Computed values

At the HSE06 level, CaTaO₂N (space group Pmc2₁) shows a lattice constant a of 7.773 Å, a lattice constant b of 5.557 Å and a lattice constant c of 5.664 Å.